Simulation summary

formula, symmetry, method, ΔHf [eV/atom]
Ta3Zr2B3N2, Cmcm, GGA-PBE, -1.2